Computed values

Ga7SbSe20 in Cm, gap: HSE06, wavelength: 589, thickness: 500 | r2SCAN with independent particles and HSE06's gap, at long wavelengths | n(0) (IPA): 3.27 | independent-particle birefringence Δn in the long-wavelength limit: 0.788
rhombohedral ScIn(BO₃)₂ in R3̄, gap: HSE06, wavelength: 589, thickness: 500 | r2SCAN with independent particles and HSE06's gap, at long wavelengths | n(0) (IPA): 1.82 | independent-particle birefringence Δn in the long-wavelength limit: 0.070
monoclinic Sr₃WO₆ in P2₁/c, gap: HSE06, wavelength: 589, thickness: 500 | r2SCAN with independent particles and HSE06's gap, at long wavelengths | n(0) (IPA): 1.98 | independent-particle birefringence Δn in the long-wavelength limit: 0.019
Ni₂SiO₄ spinel, gap: HSE06, wavelength: 589, thickness: 500 | r2SCAN+U with independent particles and HSE06's gap, at long wavelengths | n(0) (IPA): 1.89 | independent-particle birefringence Δn in the long-wavelength limit: 0.004 [experiment: Ni2SiO4 (orthorhombic, Pnma): refractive index 1.976 (at 589 nm, least principal value)]
wurtzstannite Cu₂CdGeS₄, gap: HSE06, wavelength: 589, thickness: 500 | r2SCAN with independent particles and HSE06's gap, at long wavelengths | n(0) (IPA): 2.59 | independent-particle birefringence Δn in the long-wavelength limit: 0.079
defect chalcopyrite MnGa₂Se₄, gap: G0W0, wavelength: 589, thickness: 500 | r2SCAN with independent particles and G0W0's gap, at long wavelengths | n(0) (IPA): 2.45 | independent-particle birefringence Δn in the long-wavelength limit: 0.010
monoclinic Gd₂MoO₆ in C2/c, gap: HSE06, wavelength: 589, thickness: 500 | r2SCAN+U with independent particles and HSE06's gap, at long wavelengths | n(0) (IPA): 2.16 | independent-particle birefringence Δn in the long-wavelength limit: 0.092
Ba3Ga2O6 in I4/mmm, gap: HSE06, wavelength: 589, thickness: 500 | r2SCAN with independent particles and HSE06's gap, at long wavelengths | n(0) (IPA): 1.98 | independent-particle birefringence Δn in the long-wavelength limit: 0.056
triclinic Li₃TlNb₈O₂₂ in P1, gap: own, wavelength: 589, thickness: 500 | r2SCAN with independent particles and r2SCANh's gap, at long wavelengths | n(0) (IPA): 2.29 | independent-particle birefringence Δn in the long-wavelength limit: 0.091
orthorhombic BaYCuS₃ in Cmcm, gap: HSE06, wavelength: 589, thickness: 500 | r2SCAN with independent particles and HSE06's gap, at long wavelengths | n(0) (IPA): 2.40 | independent-particle birefringence Δn in the long-wavelength limit: 0.074
rock-salt SrO in Fm3̄m, gap: HSE06, wavelength: 589, thickness: 500 | r2SCAN with independent particles and HSE06's gap, at long wavelengths | n(0) (IPA): 1.82 | independent-particle birefringence Δn in the long-wavelength limit: 0.000 [experiment: refractive index 1.87 (rock-salt, at 589 nm)]
AgAsS2 in R-3, gap: HSE06, wavelength: 589, thickness: 500 | r2SCAN+rVV10 with independent particles and HSE06's gap, at long wavelengths | n(0) (IPA): 2.85 | independent-particle birefringence Δn in the long-wavelength limit: 0.345 [experiment: refractive index 2.6 (trechmannite, at 671 nm, lithium light), size of the birefringence 0.05 (trechmannite, at 589 nm)]